Simulation summary

* (111) surface of iridium with 25% of its fcc hollows occupied by oxygen in a 2×2 superstructure, Cl atom (in Cl3Si; bonded to Si; one of 2 alike) of reacted Si2Cl6 (split into Cl2Si (on Ir and O), Cl3OSi (with O from the slab, on Ir) and Cl (on Ir)), adsorption density 0.98 nm⁻²: PBEsol ΔSCF on r2SCAN+rVV10 geometries (remark: not checked against measurements; other products may be lower; a charge-transfer final state, so the main line may lie higher) core-level Cl 2p3/2 binding-energy shift (relative to Cl bonded to Si in gaseous Si2Cl6, after adding the adsorbate-free surface's work function) -0.72 eV
* bare Mo(110), Cl atom (bonded to 3 Mo of the surface) of reacted MoO2Cl2 (split into ClMo (on Mo), 2 × O (on Mo) and Cl (on Mo)), coverage 0.89 per nm²: PBEsol ΔSCF on r2SCAN+rVV10 geometries (remark: not checked against measurements; other products may be lower) core-level Cl 2p3/2 binding-energy shift (relative to Cl bonded to Mo in gaseous MoO2Cl2, after adding the adsorbate-free surface's work function) -2.42 eV
* bare C54-TiSi2(001), Cl atom (bonded to Ti of the surface) of reacted TiCl4 (split into Cl3Ti (on Si and Ti) and Cl (on Ti)), coverage 0.64 per nm²: RPBE ΔSCF on r2SCAN+rVV10 geometries (remark: not checked against measurements; the thin slab distorts; the surface is metastable, as it has a lower form; other products may be lower) core-level Cl 2p3/2 binding-energy shift (relative to Cl bonded to Ti in gaseous TiCl4, after adding the adsorbate-free surface's work function) -4.16 eV
* α-cristobalite SiO2(101) surface with 4.9 single silanol groups per nm², Cl atom (in Cl3H2MoN; bonded to Mo; one of 2 alike) of the adsorbed product of the step O-MoCl4* + NH3 → O-MoCl3(NH2)* + HCl (earlier: MoCl5 binds at O-H and loses Cl as HCl), adsorption density 0.61 nm⁻²: PBEsol ΔSCF on r2SCAN+rVV10 geometries (remark: not checked against measurements; the product may have lower forms) core-level Cl 2p3/2 binding-energy shift (relative to Cl bonded to H in gaseous HCl) -2.28 eV
* clean, distorted cubic TaN(100) surface, Cl atom (bonded to Ta of the surface; Cl-surface Ta 2.41 Å) of reacted Cl2 (split into 2 × Cl (on Ta)), adsorption density 0.65 nm⁻²: r2SCAN ΔSCF on r2SCAN+rVV10 geometries (remark: not checked against measurements; the thin slab distorts; the surface is metastable, as it has a lower form; the slab is probably too thin, so it may be 0.4 eV off; other products may be lower) core-level Cl 2p3/2 binding-energy shift (relative to Cl bonded to Cl in gaseous Cl2, after adding the adsorbate-free surface's work function) -6.15 eV, initial-state part of the Cl 2p3/2 shift (relative to Cl bonded to Cl in gaseous Cl2, after adding the adsorbate-free surface's work function) -3.10 eV, final-state (screening) part of the Cl 2p3/2 shift (relative to Cl bonded to Cl in gaseous Cl2, after adding the adsorbate-free surface's work function) -3.05 eV
* clean α-Al2O3(0001) surface, Cl atom (bonded to Mo, and to Al of the surface; one of 2 alike) of intact adsorbed MoOCl4, adsorption density 0.73 nm⁻²: PBEsol ΔSCF on r2SCAN+rVV10 geometries (remark: not checked against measurements; partly dissociated, with a bond stretched by over 18%; a bond of the surface opens) core-level Cl 2p3/2 binding-energy shift (relative to Cl bonded to Mo in gaseous MoOCl4) -1.39 eV
* amorphous InGaZnO4 with 6.9 OH per nm², Cl atom (in ClHSi; bonded to Si; accepting an H bond from O) of the adsorbed product of the step O-H* + O-SiHCl2* → (O)2SiHCl* + HCl (earlier: SiHCl3 binds at O-H and loses Cl as HCl), coverage 0.86 per nm²: HSE06 ΔSCF on r2SCAN+rVV10 geometries (remark: not checked against measurements; one small patch, and a learned potential made the glass; the surface is metastable, as it has a lower form; the product may have lower forms) core-level Cl 2p3/2 binding-energy shift (relative to Cl bonded to Si in gaseous SiHCl3) -2.06 eV
* pristine RuAl(110), Cl atom (in Cl3MoO; bonded to Mo) of reacted MoOCl4 (split into Cl3MoO (on Al and Ru) and Cl (on Al and Ru)), adsorption density 1.00 nm⁻²: PBEsol ΔSCF on r2SCAN+rVV10 geometries (remark: not checked against measurements; other products may be lower) core-level Cl 2p3/2 binding-energy shift (relative to Cl bonded to Mo in gaseous MoOCl4, after adding the adsorbate-free surface's work function) -2.93 eV
* Cu(111) (clean surface), Cl atom (bonded to Mo, and to Cu of the surface; one of 2 alike) of intact adsorbed MoOCl4, adsorption density 1.14 nm⁻²: r2SCAN ΔSCF on r2SCAN+rVV10 geometries (remark: not checked against measurements; at best metastable, as a reacted form is lower) core-level Cl 2p3/2 binding-energy shift (relative to Cl bonded to Mo in gaseous MoOCl4, after adding the adsorbate-free surface's work function) -2.44 eV, initial-state part of the Cl 2p3/2 shift (relative to Cl bonded to Mo in gaseous MoOCl4, after adding the adsorbate-free surface's work function) -0.21 eV, final-state (screening) part of the Cl 2p3/2 shift (relative to Cl bonded to Mo in gaseous MoOCl4, after adding the adsorbate-free surface's work function) -2.23 eV
* Ru(0001), with a quarter layer of O in hcp hollows (2×2), Cl atom (in Cl2Si; bonded to Si) of reacted SiHCl3 (split into Cl2Si (on O and Ru), H (on Ru) and Cl (on Ru)), coverage 0.99 per nm²: PBEsol ΔSCF on r2SCAN+rVV10 geometries (remark: not checked against measurements; other products may be lower) core-level Cl 2p3/2 binding-energy shift (relative to Cl bonded to Si in gaseous SiHCl3, after adding the adsorbate-free surface's work function) -2.50 eV
* monoclinic HfO2(001) hydroxylated to 7.6 bridged OH groups/nm², Cl atom (bonded to Hf of the surface; accepting an H bond from O) of reacted SiMe3Cl (split into C3H9Si (on O) and Cl (on Hf)), adsorption density 0.95 nm⁻²: r2SCAN ΔSCF on r2SCAN+rVV10 geometries (remark: not checked against measurements; other products may be lower) core-level Cl 2p3/2 binding-energy shift (relative to Cl bonded to Si in gaseous SiMe3Cl) -2.51 eV, initial-state part of the Cl 2p3/2 shift (relative to Cl bonded to Si in gaseous SiMe3Cl) -0.99 eV, final-state (screening) part of the Cl 2p3/2 shift (relative to Cl bonded to Si in gaseous SiMe3Cl) -1.52 eV
* OH–Si(111) with 100% coverage of the atop sites, Cl atom (in Cl3Hf; bonded to Hf; one of 3 alike) of the adsorbed product of the step O-H* + HfCl4 → O-HfCl3* + HCl, adsorption density 0.87 nm⁻²: PBEsol ΔSCF on r2SCAN+rVV10 geometries (remark: not checked against measurements; an idealized termination; the product may have lower forms) core-level Cl 2p3/2 binding-energy shift (relative to Cl bonded to Hf in gaseous HfCl4) -3.13 eV
* Rh(111) (clean surface), Cl atom (bonded to 3 Rh of the surface) of reacted BCl3 (split into BCl2 (on Rh) and Cl (on Rh)), adsorption density 1.01 nm⁻²: r2SCAN ΔSCF on r2SCAN+rVV10 geometries (remark: not checked against measurements; other products may be lower) core-level Cl 2p3/2 binding-energy shift (relative to Cl bonded to B in gaseous BCl3, after adding the adsorbate-free surface's work function) -3.11 eV, initial-state part of the Cl 2p3/2 shift (relative to Cl bonded to B in gaseous BCl3, after adding the adsorbate-free surface's work function) 0.63 eV, final-state (screening) part of the Cl 2p3/2 shift (relative to Cl bonded to B in gaseous BCl3, after adding the adsorbate-free surface's work function) -3.74 eV
* bare AlN(10-10), Cl atom (bonded to Al of the surface) of reacted BCl3 (split into BCl2 (on Al and N) and Cl (on Al)), coverage 1.08 per nm²: HSE06 ΔSCF on r2SCAN+rVV10 geometries (remark: not checked against measurements; other products may be lower) core-level Cl 2p3/2 binding-energy shift (relative to Cl bonded to B in gaseous BCl3) -4.01 eV
* pristine (101) facet of anatase TiO2, Cl atom (bonded to Ti of the surface; one of 2 alike) of the adsorbed product of the step HfCl3* → HfCl2* + Cl* (earlier: HfCl4 dissociates at its bond to Cl), adsorption density 0.86 nm⁻²: r2SCAN ΔSCF on r2SCAN+rVV10 geometries (remark: not checked against measurements; the product may have lower forms) core-level Cl 2p3/2 binding-energy shift (relative to Cl bonded to Hf in gaseous HfCl4) -3.07 eV, initial-state part of the Cl 2p3/2 shift (relative to Cl bonded to Hf in gaseous HfCl4) -1.31 eV, final-state (screening) part of the Cl 2p3/2 shift (relative to Cl bonded to Hf in gaseous HfCl4) -1.76 eV
* clean (010)-oriented NiSi surface (Pnma convention, b shorter than a and c), Cl atom (bonded to Ta; Cl-Ta 2.35 Å) of intact adsorbed TaCl5, adsorption density 0.89 nm⁻²: RPBE ΔSCF on r2SCAN+rVV10 geometries (remark: not checked against measurements; the thin slab distorts; the surface is metastable, as it has a lower form; at best metastable, as a reacted form is lower; a charge-transfer final state, so the main line may lie higher) core-level Cl 2p3/2 binding-energy shift (relative to Cl bonded to Ta in gaseous TaCl5, 2.27 Å from its heavy neighbour, after adding the adsorbate-free surface's work function) -3.44 eV
* Ge(100)-(2×1), with one H on each dimer atom, Cl atom (in ClMoO2; bonded to Mo) of the adsorbed product of the step Ge-H* + MoO2Cl2 → Ge-MoO2Cl* + HCl, coverage 0.78 per nm²: PBEsol ΔSCF on r2SCAN+rVV10 geometries (remark: not checked against measurements; the product may have lower forms; less sure, as electrons probably drifted into a level that the hole pulls down) core-level Cl 2p3/2 binding-energy shift (relative to Cl bonded to Mo in gaseous MoO2Cl2) -2.80 eV
* bare CoSi2(111), ending in a Si-Co-Si trilayer, Cl atom (bonded to Si and Co of the surface) of reacted WCl5 (split into Cl2W (on Co and Si), 2 × Cl (on Si) and Cl (on Co and Si)), coverage 0.91 per nm²: PBEsol ΔSCF on r2SCAN+rVV10 geometries (remark: not checked against measurements; other products may be lower) core-level Cl 2p3/2 binding-energy shift (relative to Cl bonded to H in gaseous HCl, after adding the adsorbate-free surface's work function) -3.48 eV